| formula | symmetry | case | theory | remark | result |
|---|---|---|---|---|---|
| cubic Zr4Bi3 | I-43d | Cd_Bi, 1 in 12 | DFT-r2SCAN | - | density of states within about 0.4 eV of the Fermi level 0.706 states/eV per atom |
| monoclinic Ca2Au4SO7 | C2 | far pair | DFT-HSE06 | - | computed widest gap near the Fermi level 2.858 eV; computed gap between filled and empty levels 2.858 eV; interaction energy of the pair (negative for attraction) 0.026 eV |
| orthorhombic TaRh2(010) surface | Cmmm | 6.0 Å film | DFT-HSE06 | - | density of states within about 0.2 eV of the Fermi level 0.278 states/eV per atom |
| rhombohedral Bi | R-3m | Ta_Bi, 1 in 32 | DFT-r2SCAN | - | mean distance from the doped site to its 6 nearest neighbours 2.983 Å; change in volume per atom -3.563 % |
| trigonal HfSn3S4Se4 | P3m1 | neutral V_Sn (site 2 of 3), 36-atom cell, from the pure elements | DFT (LDA) | doubtful: it includes the strain energy of another functional's geometry | formation energy 3.08 eV |
| monoclinic Hf2Ta4C5 | C2/m | N_C (next to 6 Hf), 1 in 15 | DFT-PBEsol | - | density of states within about 0.4 eV of the Fermi level 0.305 states/eV per atom |
| PtNi2Ag3O6 | C2/m | (010) surface, 4.5 Å film | DFT-r2SCAN | - | magnetic moment 0.25 μB per atom |
| YbCeSe3 | Cmcm | (100) surface, 6.0 Å film | DFT-r2SCAN | 4f levels left out | electron affinity 5.12 eV |